Calculated properties

compound & space group & case & functional & lattice thermal conductivity (a) [W/(m K)] & lattice thermal conductivity (b) [W/(m K)] & lattice thermal conductivity (c) [W/(m K)] \\
\hline
SrBa8Sb6 & R-3 & at T = 300 K & r2SCAN+rVV10 & 1.0 & 1.0 & 0.92 \\